amorphous In2O3, O atom (bonded to 3 In at 2.10 to 2.12 Å), defect-free, quenched sample 7 by r2SCAN (remark: such values missed their lab check; a learned potential made the glass) => quadrupole coupling C_Q of ¹⁷O 4.86 MHz, field-gradient asymmetry η 0.65
amorphous Ga-Zn oxide (Ga:Zn = 1:2), O atom (bonded to 1 Ga and 3 Zn; 3.76 Å from the defect) at an O vacancy holding one H (charge -1; as H on metal; the missing O was bonded to 1 Ga and 2 Zn; nearest metals Zn at 1.3 Å, Zn at 2.0 Å, Ga at 2.7 Å, Ga at 3.2 Å and Ga at 3.4 Å) by r2SCAN (remark: such values missed their lab check; a learned potential made the glass; metals trap two of the electrons, and in HSE06 such forms are almost never as stable as charge +1) => quadrupole coupling C_Q of ¹⁷O -2.57 MHz, field-gradient asymmetry η 0.87
non-crystalline In–Ga–Zn oxide with [In]:[Ga]:[Zn] = 10:1:1, O atom (bonded to 2 In and 1 Ga; 2.76 Å from the defect) at an O vacancy (charge +2; the missing O was bonded to 4 In; nearest metals In at 2.1 Å, In at 2.4 Å, In at 2.4 Å, In at 2.7 Å and In at 3.6 Å) by HSE06 on r²SCAN geometries (remark: such values missed their lab check; a learned potential made the glass) => quadrupole coupling C_Q of ¹⁷O 3.32 MHz
a-Ga-Zn-O (cation ratio Ga:Zn = 2:1), O atom (bonded to 2 Ga and 1 Zn; 3.52 Å from the defect) at an O vacancy (charge +2; the missing O was bonded to 2 Ga and 1 Zn; nearest metals Ga at 2.0 Å, Ga at 2.3 Å, Zn at 2.5 Å, Ga at 3.1 Å and Ga at 3.4 Å) by HSE06 on r²SCAN geometries (remark: such values missed their lab check; a learned potential made the glass; includes a lasting rearrangement of the glass) => quadrupole coupling C_Q of ¹⁷O 4.79 MHz